Computed values

## As3 Ga2 In3 P2 [Cm], neutral antisite indium on the gallium sublattice (next to 3 As and 1 P), 30-atom cell
HSE06 results
average outward movement of the atoms coordinating the defect site: 0.134 angstrom
largest host-atom relaxation distance: 0.143 angstrom